WC gives the (100) surface of SrNiGe2 (space group Cmmm) (10.3 Å film) a near-Fermi-level density of states (DOS, window half-width ≈ 0.2 eV) of 0.580 states/eV per atom. WC gives the (010) surface of Ti3VC2N2 (space group Cm) (7.4 Å film) a near-Fermi-level density of states (DOS, window half-width ≈ 0.2 eV) of 0.453 states/eV per atom. DFT (LDA) gives neutral antisite arsenic on the titanium sublattice in Ti4As3 (space group I-43d, No. 220) (28-atom supercell, As-rich conditions) (remark: doubtful: it includes the strain energy of another functional's geometry) an energy of formation of 0.60 eV. DFT (PBEsol) predicts that LaCo3Rh2 (space group Cmmm, No. 65) has a near-Fermi-level density of states (DOS, window half-width ≈ 0.4 eV) of 1.553 states/eV per atom, a spin polarisation in the vicinity of the Fermi level of -45.53 % and a highest spin magnetic moment among all atomic sites of 1.577 μB.